We ran DFT-r2SCAN on Mg$_4$ZnO$_5$ in R$\bar{3}$m and found that its cell length a is 2.979 Å, its c lattice constant is 36.46 Å, its density ρ is 4.313 g cm⁻³, its nearest-neighbor distance averaged over all atoms is 2.100 Å, its minimum first-shell coordination distance d$_{min}$ of Mg is 2.088 Å and its distance from Mg to its farthest first-shell neighbor is 2.103 Å.
When GaAl$_3$P$_3$Sb in Cm (under 4 GPa) is calculated with DFT-HSE06, the cell length a is 14.58 Å, the b is 3.922 Å, the c lattice constant is 6.780 Å, the density ρ is 3.533 g cm⁻³, the nearest-neighbor distance averaged over all atoms is 2.373 Å and the minimum first-shell coordination distance d$_{min}$ of Ga is 2.389 Å.